Computed values

crystal, symmetry, method, result
Sc2C, P-3m1, PET-OMat-S (machine-learned potential), elastic tensor component C44 4.01 GPa; ν_VRH 0.347
V5CrFe4, P4/mmm, rVV10, orbital part of the moment on the most strongly magnetic element 0.016 Bohr magnetons; ν_VRH 0.342; polycrystalline longitudinal sound velocity 6.597 km s⁻¹; transverse acoustic velocity v_T in polycrystalline form 3.229 km s⁻¹; Debye temperature Θ_D from the average sound velocity 470.2 K